Compound & System & Functional & Remark & Energy relative to AbBcA BcCaB stacking [meV per unit cell] & Interlayer spacing between the facing atomic planes [Å] \\
\hline
bilayer of α-In2Se3-type Al2Te3 (fourfold side down) in AbBcA CaAbC stacking & sites lettered from the bottom, anions in capitals & optB86b-vdW & not checked against measurements; rough, as the gap is nearly or fully closed; sensitive to the choice of valence shells & 8.84 & 3.466 \\